Calculated properties

amorphous In-Ga-Zn oxide (In:Ga:Zn = 1:2:1), O atom (bonded to 1 In and 3 Ga; 3.21 Å from the defect) at interstitial H (charge -1; as a hydroxyl; nearest metals Ga at 2.5 Å, Ga at 2.5 Å, Ga at 2.8 Å, In at 2.8 Å and In at 3.0 Å)
functional: LAK on r2SCAN geometries
remark: such values missed their lab check; a learned potential made the glass; it may ionize in a larger cell; metals trap two of the electrons, and in HSE06 such forms are almost never as stable as charge +1; includes a lasting rearrangement of the glass
quadrupole coupling C_Q of ¹⁷O: 2.85 MHz

amorphous In-Ga oxide (In:Ga = 1:2), O atom (bonded to 1 In and 2 Ga at 1.83 to 2.16 Å), defect-free, quenched sample 8
functional: DFT-r2SCAN
remark: such values missed their lab check; a learned potential made the glass
quadrupole coupling C_Q of ¹⁷O: 5.11 MHz
field-gradient asymmetry η: 0.14

amorphous Ga-Zn oxide (Ga:Zn = 2:1), O atom (of a hydroxyl; neighbours Ga at 2.03 Å (which has 5 O), Ga at 2.04 Å (5 O), Zn at 2.11 Å (4 O); H at 0.975 Å; 0.97 Å from the defect) at an O vacancy holding two H (charge +2; as one H on metal and a hydroxyl; the missing O was bonded to 2 Ga and 1 Zn; nearest metals Zn at 1.7 Å, Ga at 1.8 Å, Ga at 3.1 Å, Ga at 3.3 Å and Ga at 3.3 Å)
functional: HSE06 on r2SCAN geometries
remark: such values missed their lab check; a learned potential made the glass; includes a lasting rearrangement of the glass
quadrupole coupling C_Q of ¹⁷O: -4.99 MHz
field-gradient asymmetry η: 0.54

non-crystalline Ga-Zn oxide of metal composition Ga:Zn = 1:2, O atom (bonded to 4 Zn; 2.64 Å from the defect) at an O vacancy with one H 2.6 Å away (charge -1; as H on metal; the missing O was bonded to 4 Zn; the metals nearest to the vacant site are Zn at 1.5 Å, Zn at 1.6 Å, Zn at 1.8 Å, Zn at 2.1 Å and Zn at 3.5 Å)
functional: HSE06 on r2SCAN geometries
remark: such values missed their lab check; a learned potential made the glass; metals trap two of the electrons, and in HSE06 such forms are almost never as stable as charge +1
quadrupole coupling C_Q of ¹⁷O: -3.52 MHz